Calculated properties

Formula	Case	Functional	Remark	Gibbs free energy barrier at 80 °C (largest rise from the reactants or any preceding minimum) [kJ mol⁻¹]	per-bond log10 TST rate (rate in s⁻¹) for 1 M etchant at T = 80 °C	Gibbs free energy barrier at 160 °C (largest rise from the reactants or any preceding minimum) [kJ mol⁻¹]	per-bond log10 TST rate (rate in s⁻¹) for 1 M etchant at T = 160 °C
acid hydrolysis of the Si–C bond in the low-k organosilicate cluster model Si(OH)3-CH3 by aqueous H3O⁺	1 M etchant, +6 explicit H2O, dissociative route	ωB97M-V/SMD//B3LYP-D4	this method missed its lab check; the change with temperature is unreliable; probably too high, as the hydronium must stay beside the bond	183.2	-14.2	198.7	-11.0